Task: estimate the optB88-vdW//rev-vdW-DF2 result for Ti(N(CH3)2)2Cl adsorbed on Si/Ti-terminated C54-TiSi2(131) (axes a < b < c) (remark: the same calculation in rev-vdW-DF2 missed its lab check).
Answer: formation energy (against Ti(s), CH4(g), NH3(g), HCl(g) and H2(g)) -2.47 eV

Task: estimate the RPBE//r2SCAN+rVV10 result for the removal of one surface atom as NH3(g) on HBr-adsorbed GaN(10-10) (surface density 9.1 HBr nm⁻², no preadsorbed species) (lateral cell area of 0.99 nm²) (remark: not checked against measurements; a rebuilt layer, which a real surface needn't reach; an upper bound).
Answer: removal energy (at the easiest site found, with any ligands taken from the surface) -0.08 eV

Q: What does RPBE//r2SCAN+rVV10 give for the ligand transfer F* + Ga(NMe2)3 → NMe2* + GaF(NMe2)2, which hands NMe2 to a top Si atom (originally bonded to 3 O and 1 F) on amorphous SiO2 surface with an F coverage of 4.1 nm⁻² (lateral cell area of 1.45 nm²) (remark: r2SCAN+rVV10 missed its lab check on barriers; a lower path may exist; one patch of a glass that a learned potential made; the saddle may be that of another motion; the surface is metastable, as it has a lower form)?
A: The activation barrier (from an intermediate) is 0.88 eV, the transition-state energy (relative to the separated reactants) is 1.27 eV and the reverse barrier (from the adsorbed state) is 0.53 eV.

Task: estimate the r2SCAN+rVV10 result for a surface O atom (bonded to Ge, and to Si of the adsorbate; 0.1 Å above the adsorbate-free surface's top heavy atom) beside the adsorbed product of the step O-H* + SiH(NMe2)3 → O-SiH(NMe2)2* + HNMe2 on Ge(100)-2×1 surface saturated with H–Ge–Ge–OH dimers, all oriented the same way within a row (areal coverage of 0.78 per square nanometer) (remark: the product may have lower forms).
Answer: bond length O-Ge 1.80 Å and bond length O-Si (to the adsorbate) 1.63 Å

Task: estimate the r2SCAN with semicore states result for an In atom (bonded to 6 O at 2.11 to 2.29 Å) in amorphous indium-gallium oxide (2:1 In:Ga) (non-defective cell, melt-quench realization 3) (remark: such values missed their lab check, which had only other elements; a learned potential made the glass).
Answer: quadrupole coupling C_Q of ¹¹⁵In 149 MHz

Q: What does optB88-vdW//rev-vdW-DF2 give for the elementary step CH3C(CH)OH* + * → CH3C(CH)O* + H* on Ir(100) (remark: not checked against measurements)?
A: The reaction energy (each species adsorbed separately) is -0.67 eV.

Task: estimate the r2SCAN-D4//ωB97X-D3(BJ) result for the gas-phase dissociative ionization e⁻ + NbF4(NEtMe) → NbF3(NEtMe) + F⁺ + 2 e⁻ (remark: not checked against measurements).
Answer: thermochemical threshold energy at 0 K 23.01 eV

Task: estimate the r2SCAN+rVV10 result for antipolar orthorhombic Pbca HfO2 with a lithium cation fraction of 6.25% and a compensating oxygen-vacancy concentration of 4.69% of O sites (zero stress, one Hf30Li2O61 special quasirandom structure (SQS)).
Answer: volume per cation site 32.94 Å³

Q: What does harmonic transition-state theory on optB88-vdW//rev-vdW-DF2 give for the reaction Hf(NH2)Cp2Cl2* → HfCp2(NH)Cl2* + H* on Hf/N-terminated HfN(100) (remark: the same calculation in rev-vdW-DF2 missed its lab check on barriers)?
A: The log10 of the backward rate constant in s⁻¹ (300 °C, per site at unit coverages) is 3.2.

Task: estimate the HSE06 on r2SCAN geometries result for an O atom (bonded to 4 Zn; 2.59 Å from the defect) at an O vacancy holding two H (charge 0; as two H on metals; the missing O was bonded to 4 Zn; nearest metals Zn at 1.7 Å, Zn at 2.0 Å, Zn at 2.1 Å, Zn at 2.6 Å and In at 3.1 Å) in amorphous In-Zn oxide (In:Zn = 1:5) (remark: such values missed their lab check; a learned potential made the glass).
Answer: quadrupole coupling C_Q of ¹⁷O 0.92 MHz

Task: estimate the HISS result for an O vacancy with added H near the interface of amorphous HfO2 on amorphous Al2O3 (0.9 Å into the amorphous Al2O3 from interface 1) (remark: one site in one model; includes a wider rearrangement of the stack; the same calculation in HSE06 missed its lab check).
Answer: transition level above valence band of amorphous HfO2 (+1/-1) 5.15 eV

Task: estimate the r²SCAN result for Ni_Al-V_Al pair in Al3Ni intermetallic (Pnma, no. 62) (remark: this method missed its lab check on diffusion in compounds; its lowest form is Ni vacancy plus 2 × Ni on Al's site; a lower path may exist; the path runs obliquely to this direction).
Answer: migration barrier (along b) 1.11 eV, activation energy of diffusion, formation plus migration (along b, stoichiometric crystal at 300 °C) 3.57 eV, migration barrier counted from the lowest metastable state on its path (along b) 1.02 eV and saddle-point energy relative to the unreconstructed defect (along b) 1.02 eV

Q: What does HISS give for O vacancy with added N near the amorphous HfO2/amorphous InGa3Zn2O8 interface (z = 5.8 Å into amorphous HfO2, with z = 0 at interface 1) (remark: one site in one model; a metastable level in HSE06; the defect moves or rebonds away from this site; includes a wider rearrangement of the stack; the same calculation in HSE06 missed its lab check)?
A: The transition level above valence band of amorphous InGa3Zn2O8 (+3/+2) is 2.70 eV, the transition level above valence band of amorphous InGa3Zn2O8 (+2/+1) is 3.61 eV and the transition level above valence band of amorphous InGa3Zn2O8 (+1/0) is 2.91 eV.

Task: estimate the DD-r2SCAN result for substitutional N on the O site (N_O) in rhombohedral perovskite AlLaO3 (spin magnetic moments of 2 and 1 μB in charge states +1 and 0, respectively) (remark: one charge is never the lowest (negative U); the spin is unsure; such values missed their lab check).
Answer: relaxation energy (charge +1, from the geometry of charge 0) 1.03 eV, Huang Rhys factor (charge +1, from the geometry of charge 0) 28, effective phonon energy (charge +1, along the +1/0 configuration coordinate) 30 meV, relaxation energy (charge 0, from the geometry of charge +1) 1.13 eV, Huang Rhys factor (charge 0, from the geometry of charge +1) 29 and effective phonon energy (charge 0, along the +1/0 configuration coordinate) 32 meV

Task: estimate the r2SCAN+rVV10 result for the band of the wag of NH2 bonded to two Hf (mixed with the twist of NH2 bonded to two Hf; 2 modes per cell) at the reacting site before the step N-H* + MoO2Cl2 → N-MoO2Cl* + HCl on aminated monoclinic HfO2(001), with 3.8 bridging NH2 and 3.8 bridging OH per nm² (1.1 nm² cell) (remark: such values missed their lab check in r2SCAN+rVV10).
Answer: harmonic wavenumber (intensity-weighted mean) 728 cm-1 and harmonic wavenumber with D in place of H 563 cm-1

Task: estimate the HSE06 at r2SCAN's lattice result for the C–H complex (C_B–H_i) in cubic BN (charge 0, C3v symmetry, local vibrational mode: the highest of 2, mainly a stretch of C-H) (remark: rough, as the stretch pulls hard on its neighbours).
Answer: harmonic wavenumber 2801 cm-1

Q: What does harmonic transition-state theory on rev-vdW-DF2 give for the reaction MoH2(EtCp)2* → MoH2(EtCp)* + (EtCp)* on Mo(110) precovered with 9.1 H per nm² (simulation cell of 1.75 nm² in the surface plane) (remark: this method missed its lab check on clean surfaces' barriers; an adsorbate's ring lies on the surface, and has nearly left its metal; only an estimate, as no saddle converged; may be too fast, as any rise to the separated fragments isn't counted)?
A: The log10 of the forward rate constant in s⁻¹ (200 °C) is 7.0, the log10 of the forward rate constant in s⁻¹ (300 °C) is 8.0 and the log10 of the forward rate constant in s⁻¹ (400 °C) is 8.7.

Task: estimate the r2SCAN+rVV10 result for the band of the Ge-H stretch of GeH bonded to Ge and two Si (one mode per cell) at the reacting site before the step Br* + H* → HBr(g) (at the two atoms of one dimer (Ge-Br and Ge-H)) on otherwise H-passivated Si(001)-(2×1) surface (lateral cell size 2.4 nm²) (remark: not checked against measurements).
Answer: infrared intensity (per cell, field normal to the surface) 19 km/mol

Q: What does binary-encounter-Bethe (BEB) theory on G0W0 levels//ωB97X-D3(BJ) give for gaseous Ti(tBu)Cl3 (name: (tert-butyl)trichlorotitanium) (remark: not checked against measurements)?
A: The total electron-impact ionization cross section at 70 eV is 25.2 Å², the total electron-impact ionization cross section at 100 eV is 24.4 Å², the total electron-impact ionization cross section at 200 eV is 19.1 Å², the total electron-impact ionization cross section at 500 eV is 11.1 Å² and the total electron-impact ionization cross section at 1000 eV is 6.69 Å².

Q: What does rev-vdW-DF2//r2SCAN+rVV10 give for the reaction Pb* + 2 F* + 2 Hacac(g) → Pb vacancy + Pb(acac)2(g) + 2 HF(g) at a top Pb atom (originally bonded to 7 F) on PbF2(111) in the β phase (lateral cell area of 1.35 nm²) (remark: r2SCAN+rVV10 missed its lab check on which materials etch; may include a rearrangement of the surface; the vacancy's form may be peculiar to r2SCAN+rVV10)?
A: The overall reaction energy per atom removed is 3.13 eV.

Q: What does HSE06 give for Co in an interstitial position (Co_i) in zincblende GaAs (F-43m, no. 216) (charge +1, spin 1, about Td symmetry, nucleus: Ga with 4 As at 2.41 to 2.49 Å and 1 Co at 2.57 Å, 2.57 Å from the atom with the most spin, mean of 4 alike) (remark: the isotropic part lacks core polarization)?
A: The principal ⁶⁹Ga hyperfine value (smallest in size) is 0.85 MHz, the principal ⁶⁹Ga hyperfine value (middle in size) is 0.85 MHz and the principal ⁶⁹Ga hyperfine value (largest in size) is -2.00 MHz.

Q: What does HSE06 on r2SCAN geometries give for an In atom (bonded to 6 O; 3.59 Å from the defect) at interstitial H (charge -1; as a hydroxyl; nearest metals Ga at 2.4 Å, In at 2.6 Å, Ga at 2.7 Å, Ga at 2.8 Å and Ga at 3.1 Å) in amorphous indium-gallium oxide (1:2 In:Ga) (remark: such values missed their lab check, which had only other elements; a learned potential made the glass; metals trap two of the electrons, and in HSE06 such forms are almost never as stable as charge +1; includes a lasting rearrangement of the glass)?
A: The quadrupole coupling C_Q of ¹¹⁵In is -188 MHz.

Task: estimate the r2SCAN on HSE06 geometries result for the Al–Si complex (Al_Si–Si_N) in beta-Si3N4 (charge +1, spin 1/2, on the N site with 3 Si at a mean 1.73 Å, about C1 symmetry, nucleus: Si with 4 N at 1.71 to 1.76 Å, 4.13 Å from the atom with the most spin) (remark: this charge is never the stable one; the isotropic part lacks core polarization).
Answer: isotropic ²⁹Si hyperfine coupling a -15.3 MHz and axial ²⁹Si hyperfine coupling b (A∥ = a + 2b) -1.71 MHz

Task: estimate the r2SCAN ΔSCF on r2SCAN+rVV10 geometries result for a surface Zr atom (bonded to 6 O, and to N of the adsorbate; 1.3 Å below the adsorbate-free surface's top heavy atom) beside intact adsorbed BuNH2 on (-111)-oriented monoclinic ZrO2 after surface hydroxylation (4.5 × 10¹⁴ OH/cm² in bridging sites) (areal coverage of 0.75 per square nanometer) (remark: its lab check passed, but had no case like this; its calibration, in a metal, may not carry over; a bond of the surface opens; less sure for a transition metal in a compound).
Answer: core-level Zr 3d5/2 binding energy (from the vacuum level of the adsorbate-free surface, calibrated to one measured line) 186.30 eV